According to PBEsol, MnPd$_{3}$Ni$_{4}$ (space group Immm) has a formation energy of -0.03 eV per atom.
At the optB88-vdW level, SrAg$_{3}$ (space group P6$_{3}$/mmc) (remark: doubtful: it includes the strain energy of another functional's geometry) shows a formation energy of -0.25 eV per atom.
According to PBEsol, MgKCl3 (space group R-3) has a formation energy of -1.94 eV per atom.
At the rVV10 level, AgNCO (space group Cm) shows a formation energy of -0.29 eV per atom.
According to r²SCAN, Ga$_{3}$N$_{2}$P (space group Cmc2$_{1}$) has a formation energy of -0.49 eV per atom.
According to LDA, BaSrCu$_{3}$O$_{5}$ (space group C2/m) (C2/m ordering, 100% unlike pairs) (remark: doubtful: it includes the strain energy of another functional's geometry) has a formation energy of -1.76 eV per atom.
At the HSE06 level, TiWCo3 (space group Cc) (remark: doubtful: it includes the strain energy of another functional's geometry) shows a formation energy of 0.37 eV per atom.
At the PET-OMAD-S (machine-learned potential) level, LaAuCdAs2 (space group P3m1) shows a formation energy of -0.69 eV per atom.